Zr3Cu2Pd2Si2 (Amm2)
functional: GGA-PBE
remark: doubtful: it includes the strain energy of another functional's geometry
enthalpy of mixing ΔH_mix from the P31m end members Zr3Cu4Si2 and Zr3Pd4Si2: -39.76 meV/atom

Zr3CuPd3Si2 (P-62m)
functional: GGA-PBE
remark: doubtful: it includes the strain energy of another functional's geometry
enthalpy of mixing ΔH_mix from the P31m end members Zr3Cu4Si2 and Zr3Pd4Si2: -54.92 meV/atom

Zr3Cu3PdSi2 (P-62m)
functional: GGA-PBE
remark: doubtful: it includes the strain energy of another functional's geometry
enthalpy of mixing ΔH_mix from the P31m end members Zr3Cu4Si2 and Zr3Pd4Si2: 20.87 meV/atom